Within r2SCAN, AcB12H12 [#159] is found to have a magnetisation μ0M of 0.047 T and a P(EF) of 92 %.

Co2NiGe [#139] was studied in r2SCAN, where its magnetisation μ0M equals 0.92 T and its P(EF) equals -45 %.

Within r²SCAN+rVV10, K2PuCl5 [#62] is found to have a magnetisation μ0M of 0.27 T.

Within r2SCAN, Ti6MnP2 [#189] is found to have a magnetisation μ0M of 0.28 T and a P(EF) of 11 %.

Within r2SCAN, VRhIrZn [F-43m] is found to have a magnetisation μ0M of 0.22 T and a P(EF) of 97 %.

Within r2SCAN, La3Y3Si4 [Amm2] is found to have a magnetisation μ0M of 0.050 T and a P(EF) of 0.0 %.

V3MnRh4 [#26] was studied in r2SCAN, where its magnetisation μ0M equals 0.098 T and its P(EF) equals 1 %.

Within r²SCAN+U, CaNpF6 [#225] is found to have a magnetisation μ0M of 0.20 T.